Computed values

| formula | case | method | remark | result |
|---|---|---|---|---|
| bare Cu(111) surface | etch step CCl4(g) → CCl3 (on 3 Cu) + Cl (on 3 Cu), where the CCl3 is held only through its Cl, with no bond from its C to the surface (CCl4 breaking its C-Cl bond), cell area 0.88 nm² | transition-state theory on RPBE//r2SCAN+rVV10 | not checked against measurements | lg(r/s⁻¹) per free surface site at 250 °C, starting from the gas at a pressure of 1 Torr -5.4; lg(r/s⁻¹) per free surface site at 600 °C, starting from the gas at a pressure of 1 Torr -2.0 |
| clean Si(001)-2×1, with its top three layers of Ge | reaction Ge2H6(g) → GeH3* + GeH3* (dissociative adsorption; the two halves go to facing atoms of two dimer rows) at whichever two nearby dimer atoms give the lowest path (bare Ge and bare Ge), 2.36 nm² cell | transition-state theory on HSE06-D3(BJ)//r2SCAN+rVV10 | r2SCAN+rVV10 missed its lab check on barriers | log rate (base 10, s⁻¹ per free site) with the gas at 1 Torr as the initial state, at 400 °C 2.1; log rate (base 10, s⁻¹ per free site) with the gas at 1 Torr as the initial state, at 600 °C 2.0; log rate (base 10, s⁻¹ per free site) with the gas at 1 Torr as the initial state, at 800 °C 2.0; log rate (base 10, s⁻¹ per free site) with the gas at 1 Torr as the initial state, at 1000 °C 2.0; base-10 logarithm of the rate constant (s⁻¹) at 400 °C, with the adsorbed state as the initial state 7.3; base-10 logarithm of the rate constant (s⁻¹) at 600 °C, with the adsorbed state as the initial state 8.4 |
| α-cristobalite SiO$_2$(101) with 4.9 single Si-OH groups per nm² | reaction O-H* + BCl3 → O-BCl2* + HCl (first ligand exchange), surface supercell of 1.63 nm² | transition-state theory on HSE06-D3(BJ)//r2SCAN+rVV10 | r2SCAN+rVV10 missed its lab check on barriers; a lower path may exist; other bonds change too | log rate (base 10, s⁻¹ per free site) with the gas at 1 Torr as the initial state, at 100 °C 4.2; log rate (base 10, s⁻¹ per free site) with the gas at 1 Torr as the initial state, at 200 °C 3.4; log rate (base 10, s⁻¹ per free site) with the gas at 1 Torr as the initial state, at 300 °C 2.8; log rate (base 10, s⁻¹ per free site) with the gas at 1 Torr as the initial state, at 400 °C 2.5 |
| chlorine-passivated Si(100)-2×1 surface with one chlorine atom on each dimer atom | etch step (*Ge)(*Si)(*SiCl)SiCl + HCl(g) → (*Ge)(*SiCl)SiCl2 + *SiH (HCl breaking the Si-Si back bond; Ge in place of one of the site's Si neighbours), in-plane cell area of 1.18 nm² | transition-state theory on rev-vdW-DF2//r2SCAN+rVV10 | r2SCAN+rVV10 missed its lab check on barriers; a higher saddle may lie on the way | log10 of the rate of passage through the TS in s⁻¹ per free site from the gas-phase reactant at 1 Torr and 25 °C -19.7; log10 of the rate of passage through the TS in s⁻¹ per free site from the gas-phase reactant at 1 Torr and 250 °C -10.0; log10 of the rate of passage through the TS in s⁻¹ per free site from the gas-phase reactant at 1 Torr and 600 °C -4.7; log10 of the forward rate constant (s⁻¹) at 25 °C, starting from the adsorbed reactant -13.7 |
| otherwise H-covered 4H-SiC(0001) with bilayer steps | reaction SiF4(g) → SiF3* + F* (dissociative adsorption) at two neighbouring atoms of a step's edge (bare C and bare C), 2.62 nm² cell | transition-state theory on rev-vdW-DF2//r2SCAN+rVV10 | r2SCAN+rVV10 missed its lab check on barriers; a barrierless path may exist; a spin crossing wasn't calculated | log rate (base 10, s⁻¹ per free site) with the gas at 1 Torr as the initial state, at 1100 °C -1.1; log rate (base 10, s⁻¹ per free site) with the gas at 1 Torr as the initial state, at 1350 °C -0.4; log rate (base 10, s⁻¹ per free site) with the gas at 1 Torr as the initial state, at 1600 °C 0.1 |
| unpassivated (100) surface of germanium with p(2×2)-ordered asymmetric dimers | etch step COF2(g) → COF (on 1 Ge) + F (on 1 Ge) (COF2 breaking its C-F bond), in-plane cell area of 1.28 nm² | transition-state theory on HSE06-D3(BJ)//r2SCAN+rVV10 | not checked against measurements | log10 of the rate of passage through the TS in s⁻¹ per free site from the gas-phase reactant at 1 Torr and 25 °C -0.9; log10 of the rate of passage through the TS in s⁻¹ per free site from the gas-phase reactant at 1 Torr and 250 °C -0.4; log10 of the rate of passage through the TS in s⁻¹ per free site from the gas-phase reactant at 1 Torr and 600 °C 0.0; log10 of the forward rate constant (s⁻¹) at 25 °C, starting from the adsorbed reactant 6.2; log10 of the forward rate constant (s⁻¹) at 250 °C, starting from the adsorbed reactant 9.0; log10 of the forward rate constant (s⁻¹) at 600 °C, starting from the adsorbed reactant 10.5 |
| F-covered amorphous Al$_2$O$_3$ (7.2 F atoms/nm²) | ligand transfer F* + BCl3 → Cl* + BFCl2, which hands Cl to a top Al atom (originally bonded to 2 O and 2 F), cell area 1.11 nm² | transition-state theory on r2SCAN+rVV10 | this method missed its lab check on barriers; a barrierless path may exist; a lower path may exist; one patch of a glass that a learned potential made; the surface is metastable, as it has a lower form | lg(r/s⁻¹) per free surface site at 150 °C, starting from the gas at a pressure of 1 Torr 4.2; lg(r/s⁻¹) per free surface site at 250 °C, starting from the gas at a pressure of 1 Torr 3.7; lg(r/s⁻¹) per free surface site at 350 °C, starting from the gas at a pressure of 1 Torr 3.3; base-10 logarithm of the forward rate constant in s⁻¹ at 150 °C, with the adsorbed state as the initial state 9.6; base-10 logarithm of the forward rate constant in s⁻¹ at 250 °C, with the adsorbed state as the initial state 10.1; base-10 logarithm of the forward rate constant in s⁻¹ at 350 °C, with the adsorbed state as the initial state 10.4 |
| HfF$_4$(100) slab with one more HfF$_4$ unit | ligand transfer F* + SiHCl(CH3)2 → Cl* + SiHF(CH3)2, which hands Cl to the added Hf atom (originally bonded to 6 F), cell area 1.52 nm² | transition-state theory on RPBE//r2SCAN+rVV10 | r2SCAN+rVV10 missed its lab check on barriers | lg(r/s⁻¹) per free surface site at 150 °C, starting from the gas at a pressure of 1 Torr -9.9; lg(r/s⁻¹) per free surface site at 250 °C, starting from the gas at a pressure of 1 Torr -8.0; lg(r/s⁻¹) per free surface site at 350 °C, starting from the gas at a pressure of 1 Torr -6.6 |
| clean AlN(10-10) | reaction SiH4(g) → SiH3* + H* (dissociative adsorption; SiH3 goes to the N atom and H to the Al atom) at two bonded surface atoms (bare Al and bare N), 1.23 nm² cell | transition-state theory on rev-vdW-DF2//r2SCAN+rVV10 | r2SCAN+rVV10 missed its lab check on barriers | log rate (base 10, s⁻¹ per free site) with the gas at 1 Torr as the initial state, at 1100 °C 3.9; log rate (base 10, s⁻¹ per free site) with the gas at 1 Torr as the initial state, at 1350 °C 3.8; log rate (base 10, s⁻¹ per free site) with the gas at 1 Torr as the initial state, at 1600 °C 3.7; base-10 logarithm of the rate constant (s⁻¹) at 1100 °C, with the adsorbed state as the initial state 11.6 |
| β-Si$_3$N$_4$(0001) terminated with 6.0 NH$_2$/nm² and 6.0 NH/nm² | etch step (*N)2(*NH)SiF + MeOH(g) → (*N)2SiF(OCH3)···*NH2 (MeOH adding across the Si-N back bond (to *NH)), cell area 1.50 nm² | transition-state theory on ωB97M-V//r2SCAN+rVV10 | r2SCAN+rVV10 missed its lab check on barriers | lg(r/s⁻¹) per free surface site at 25 °C, starting from the gas at a pressure of 1 Torr -24.4; lg(r/s⁻¹) per free surface site at 250 °C, starting from the gas at a pressure of 1 Torr -13.5; lg(r/s⁻¹) per free surface site at 600 °C, starting from the gas at a pressure of 1 Torr -7.5; base-10 logarithm of the forward rate constant in s⁻¹ at 25 °C, with the adsorbed state as the initial state -20.8; base-10 logarithm of the forward rate constant in s⁻¹ at 250 °C, with the adsorbed state as the initial state -6.8; base-10 logarithm of the forward rate constant in s⁻¹ at 600 °C, with the adsorbed state as the initial state 0.5 |
| chlorinated monoclinic HfO2(-111), with 2.3 terminal Cl and 6.9 bridging Cl per nm² | etch step *HfCl3 + HCl(g) → *HfCl3-Cl + H (on 1 O) (HCl splitting its H-Cl bond), 1.31 nm² cell | transition-state theory on r2SCAN+rVV10 | not checked against measurements; includes the strain of a crowded layer | lg(r/s⁻¹) per free surface site at 25 °C, starting from the gas at a pressure of 1 Torr -17.6; lg(r/s⁻¹) per free surface site at 250 °C, starting from the gas at a pressure of 1 Torr -9.1; lg(r/s⁻¹) per free surface site at 600 °C, starting from the gas at a pressure of 1 Torr -4.5; base-10 logarithm of the forward rate constant in s⁻¹ at 25 °C, with the adsorbed state as the initial state -12.5; base-10 logarithm of the forward rate constant in s⁻¹ at 250 °C, with the adsorbed state as the initial state -2.3; base-10 logarithm of the forward rate constant in s⁻¹ at 600 °C, with the adsorbed state as the initial state 3.1 |
| otherwise clean AlAs(110) surface | reaction PH3(g) + CH3* → PH2* + CH4(g) (exchange with a surface group; the molecule's H atom bonds to the surface group's C atom, and the rest of the molecule stays on the surface) at a surface Al atom, adjacent As-H group, surface supercell of 1.36 nm² | transition-state theory on HSE06-D3(BJ)//r2SCAN+rVV10 | not checked against measurements | log rate (base 10, s⁻¹ per free site) with the gas at 1 Torr as the initial state, at 400 °C 2.6; log rate (base 10, s⁻¹ per free site) with the gas at 1 Torr as the initial state, at 550 °C 2.5; log rate (base 10, s⁻¹ per free site) with the gas at 1 Torr as the initial state, at 700 °C 2.4; base-10 logarithm of the rate constant (s⁻¹) at 400 °C, with the adsorbed state as the initial state 4.0; base-10 logarithm of the rate constant (s⁻¹) at 550 °C, with the adsorbed state as the initial state 5.5; base-10 logarithm of the rate constant (s⁻¹) at 700 °C, with the adsorbed state as the initial state 6.4 |
| bare (110) facet of IrO$_2$ | etch step CHF3(g) → CHF (on 1 O) + 2 F (each on 1 Ir) (CHF3 breaking its C-F bond), cell area 1.20 nm² | transition-state theory on RPBE//r2SCAN+rVV10 | not checked against measurements; a lower path may exist; a structure isn't fully relaxed | lg(r/s⁻¹) per free surface site at 25 °C, starting from the gas at a pressure of 1 Torr -20.0; lg(r/s⁻¹) per free surface site at 250 °C, starting from the gas at a pressure of 1 Torr -10.6; lg(r/s⁻¹) per free surface site at 600 °C, starting from the gas at a pressure of 1 Torr -5.5 |